Simulation summary

formula, symmetry, method, result
TiWO4, #65, r²SCAN+U, "effective mass of holes in the b direction 0.78 mₑ; a-axis hole mass mh,a 1.3 mₑ; hole effective mass along c 2.4 mₑ"
chalcopyrite silver indium telluride, -, r²SCAN+rVV10, hole effective mass mh* in the (001) plane 0.52 mₑ; hole effective mass along c 0.38 mₑ
LaAuTe2, P-421m, r²SCAN+rVV10, hole effective mass mh* in the (001) plane 0.51 mₑ; hole effective mass along c 0.34 mₑ
Li3CoMnO5, C2/m, r²SCAN+U, "effective mass of holes in the b direction 5.4 mₑ; a-axis hole mass mh,a 13 mₑ"
Ba2MgAs2, Ibam, r²SCAN+rVV10, "hole effective mass along c 0.31 mₑ; effective mass of holes in the b direction 0.41 mₑ; a-axis hole mass mh,a 1.0 mₑ"
copper(II) molybdate, #63, DFT-r2SCAN, effective mass of holes in the b direction 47 mₑ; hole effective mass along c 48 mₑ
CaFeAsF, #129, DFT-r2SCAN, hole effective mass mh* in the (001) plane 0.48 mₑ
Na6TiCl8, #166, r²SCAN+U, hole effective mass mh* in the (001) plane 18 mₑ; hole effective mass along c 40 mₑ
V4O7, P-1, r²SCAN+U, hole effective mass at 46° from the a axis 2.7 mₑ; hole effective mass mh* at 17° from [001] 3.3 mₑ; hole eff. mass (43° from bc-plane normal) 5.5 mₑ
Ba2SrCu2HgO6, P4/mmm, DFT-r2SCAN, hole effective mass mh* in the (001) plane 0.32 mₑ
(NH4)2HPO3·H2O, #14, r²SCAN+rVV10, "a-axis hole mass mh,a 31 mₑ; effective mass of holes in the b direction 36 mₑ"
NaTl2VCl6, #12, r²SCAN+U+rVV10, effective mass of holes in the b direction 1.8 mₑ